Simulation summary

When FeRu6Al5 (Cmmm) is calculated with r²SCAN, the shortest Fe–Ru bond length is 2.56 angstrom and the shortest Ru–Al bond length is 2.56 angstrom.
We ran r²SCAN on NiRh4Pd (P4/mmm) and found that its average partial charge on nickel by Bader partitioning is 0.19 e, its average partial charge on rhodium by Bader partitioning is -0.03 e and its average partial charge on palladium by Bader partitioning is -0.08 e.
When Fe2Zn (I41/amd) is calculated with r²SCAN, the absorptive part of the interband relative permittivity at 0.5 eV is 78, the absorptive part of the interband relative permittivity at 0.75 eV is 53, the absorptive part of the interband relative permittivity at 1 eV is 47, the absorptive part of the interband relative permittivity at 1.25 eV is 30, the absorptive part of the interband relative permittivity at 1.5 eV is 24 and the absorptive part of the interband relative permittivity at 2 eV is 20.
We ran r2SCAN+rVV10 shifted to the HSE06 gap on Ba2SeCl2 (P-3m1) and found that its RI (long-wavelength limit) is 1.91, its electronic dielectric constant is 3.67, its 589 nm refractive index is 1.97, its long-wavelength refractive-index anisotropy is 0.033, its birefringence (λ = 589 nm) is 0.039 and its constringence is 22.